* Hf<sub>2</sub>Ag (I4/mmm): r2SCAN Drude plasma frequency 3.7 eV, root-mean-square Fermi velocity 0.53 ×10⁶ m/s, spin-summed density of states at the Fermi energy 0.37 per eV per atom, λ<sub>e</sub>-ph 0.20, transport EPC parameter 0.20, phonon energy at 50% of the integrated transport EPC strength λ<sub>tr</sub> 11 meV